Simulation summary

We ran PBEsol on neutral Ta on the Ga site in intermetallic Ta4CuGa (I422, #97) (vs. pure elements, 24 atoms/cell) and found that its formation energy is 2.83 eV.
We ran r2SCAN on a vanadium atom occupying a Ge lattice site in copper germanium telluride (Cm, #8) (1-in-5 replacement) and found that its spin polarization near the Fermi level is 4.29 %, its total magnetic moment per cell is 1.94 μB and its largest atomic spin magnetic moment is 2.098 μB.